First-principles data

lead(II) oxalate [C2/c] | r2SCAN | ε$_{elec}$ from r2SCAN: 3.48
ordered AgIn$_{0.5}$Ga$_{0.5}$TeSe [C2] | r2SCAN | ε$_{elec}$ from r2SCAN: 8.94
ordered Mg$_{0.8}$Hg$_{0.2}$S [I$\bar{4}$] | r2SCAN | ε$_{elec}$ from r2SCAN: 4.37
PaSbO5 [C2/c] | r2SCAN | ε$_{elec}$ from r2SCAN: 4.30
Bi$_2$SeS$_2$ [R$\bar{3}$m] | r2SCAN | ε$_{elec}$ from r2SCAN: 12.95
LiSb2(PO4)3 [P21/c] | r2SCAN | ε$_{elec}$ from r2SCAN: 3.10
marcasite-type FeP2 [Pnnm] | r2SCAN | ε$_{elec}$ from r2SCAN: 18.36
pyrochlore erbium digermanate | r2SCAN | ε$_{elec}$ from r2SCAN: 4.04
matlockite lead chloride fluoride | r2SCAN | ε$_{elec}$ from r2SCAN: 4.34
indium digermanate [Fd$\bar{3}$m] | r2SCAN | ε$_{elec}$ from r2SCAN: 4.29
NaAg$_2$CuTe$_2$ (sodium silver copper telluride) [C2/m] | r2SCAN | ε$_{elec}$ from r2SCAN: 8.38
ordered Mg$_{0.125}$Cd$_{0.875}$O [P3m1] | r2SCAN | ε$_{elec}$ from r2SCAN: 5.67
Al$_5$Sb$_3$Te$_3$ [Pmm2] | r2SCAN | ε$_{elec}$ from r2SCAN: 8.43
ordered Mg$_{0.25}$Hg$_{0.25}$Zn$_{0.5}$S [I$\bar{4}$] | r2SCAN | ε$_{elec}$ from r2SCAN: 5.56
Rb2Ca2(SO4)3 [P213] | r2SCAN | ε$_{elec}$ from r2SCAN: 2.35
high-temperature barium metagermanate | r2SCAN | ε$_{elec}$ from r2SCAN: 3.07